With PBEsol, we obtain for hexagonal Cu3Zr3SiGe2 (No. 189) (remark: without LO-TO splitting) a highest zone-center phonon frequency of 313 cm-1.
Calculations on tetragonal TiZr2Sb (No. 123) with PBEsol (remark: without LO-TO splitting) yield a highest zone-center phonon frequency of 228 cm-1.
With HISS, we obtain for trigonal Mn2SrAs2 (No. 164) (remark: not the ground state; doubtful: it relaxed to a cell whose proportions differ from the given one's by over 8%; without LO-TO splitting) a highest zone-center phonon frequency of 202 cm-1.
Calculations on rhombohedral BiSnCuTe (No. 160) with r2SCAN (remark: without LO-TO splitting) yield a highest zone-center phonon frequency of 185 cm-1.
Calculations on orthorhombic zirconium monogermanide (No. 63) ((001) biaxial strain, ε = -3%) with LDA (remark: without LO-TO splitting) yield a highest zone-center phonon frequency of 276 cm-1.
Calculations on rhombohedral Zn4HgSe2Te3 (No. 160) (-2.4% strain applied along the [11-20] axis) with r2SCAN (remark: without LO-TO splitting) yield a highest zone-center phonon frequency of 219 cm-1.
Calculations on Ca3STe2 (P-3m1) with r2SCAN (remark: without LO-TO splitting) yield a highest zone-center phonon frequency of 258 cm-1.
With r2SCAN, we obtain for rhombohedral Ga5In2As7 (No. 160) (remark: without LO-TO splitting) a highest zone-center phonon frequency of 275 cm-1.
With r2SCAN, we obtain for LuSc3GaN5 (R3m) (remark: without LO-TO splitting) a highest zone-center phonon frequency of 663 cm-1.
Calculations on Ti5Cu (Cmmm) with r2SCAN (remark: without LO-TO splitting) yield a highest zone-center phonon frequency of 262 cm-1.
With r²SCAN+rVV10, we obtain for monoclinic Tl3Ca3SeS2Cl3 (No. 8) (+2% strain applied along the [100] axis) (remark: without LO-TO splitting) a highest zone-center phonon frequency of 250 cm-1.
With LDA, we obtain for AgHf2Ti (P4/mmm) (remark: without LO-TO splitting) a highest zone-center phonon frequency of 246 cm-1.
Calculations on orthorhombic AlIn2As3 (No. 44) with r2SCAN (remark: without LO-TO splitting) yield a highest zone-center phonon frequency of 342 cm-1.
Calculations on rhombohedral ZrBi2BaO6 (No. 148) (under 3 GPa pressure) with PBEsol (remark: without LO-TO splitting) yield a highest zone-center phonon frequency of 649 cm-1.
Calculations on orthorhombic PtNb (No. 51) (uniaxial strain ∥ [001]: +1.6%, transverse dimensions constant) with r2SCAN (remark: without LO-TO splitting) yield a highest zone-center phonon frequency of 198 cm-1.
Calculations on tetragonal Hg2CdMgSe4 (No. 121) (uniaxial strain ∥ [100]: +1.6%, transverse dimensions constant) with HSE06 (remark: without LO-TO splitting) yield a highest zone-center phonon frequency of 263 cm-1.